Calculated properties

surface-hydroxylated m-HfO₂(1̄11) (2.3 OH_t and 2.3 OH_br per nm²), C atom (bonded to 4 C) of intact adsorbed dicobalt hexacarbonyl tert-butylacetylene, coverage 0.76 per nm² | r2SCAN+rVV10 | shortest bond length C-C: 1.50 Å | longest bond length C-C: 1.54 Å | height above the adsorbate-free surface's top heavy atom: 4.6 Å
cell of 16 MgO formula units in the NaCl structure with 4 Ba substituting for Mg, one quasi-random cell, stress-free, space group P1, pseudocubic axes a ≤ b ≤ c, single domain at 0 K and fixed strain | DFT-PBEsol (remark: the same calculation in r2SCAN+rVV10 missed its lab check; the rock-salt cell is probably only metastable; the rock-salt cell is partly reconstructed; r2SCAN+rVV10 misses the rise in permittivity seen in real (Be,Mg)O films) | static permittivity along a: 15.3
Mg diffusion along the Cu(111)/Ru(0001) coincidence interface, matched at 13:12 surface cells, rotated by 16.1°, Ru strained by -2.7% and -2.7% | RPBE (remark: the same calculation in r2SCAN missed its lab check; an idealized interface) | segregation energy from its most stable site in bulk Cu (negative if bound): -0.24 eV
amorphous In-Ga-O with In:Ga = 3:1, O atom (bonded to 4 In at 2.05 to 2.51 Å), defect-free, quenched sample 7 | LAK on r2SCAN geometries (remark: such values missed their lab check; a learned potential made the glass) | quadrupole coupling C_Q of ¹⁷O: -1.49 MHz